{"compound": "Rh3Zn", "space_group": "R-3m", "system": "In substituting for Zn (site 2 of 2), 1 in 9", "method": "HSE", "density of states within about 0.4 eV of the Fermi level [states/eV per atom]": 0.607}
{"compound": "Sr2Zn3InAl4", "space_group": "C222", "system": "Li substituting for Zn (4-fold site), 1 in 9", "method": "GGA-PBEsol", "density of states within about 0.4 eV of the Fermi level [states/eV per atom]": 0.330}
{"compound": "Nb7TaAs2P6", "space_group": "Cm, #8", "method": "rev-vdW-DF2", "density of states within about 0.4 eV of the Fermi level [states/eV per atom]": 0.266}
{"compound": "scandium tungsten hafnium nitride (Sc3WHf3N8)", "space_group": "R-3m, #166", "method": "GGA-PBEsol", "density of states within about 0.4 eV of the Fermi level [states/eV per atom]": 0.282}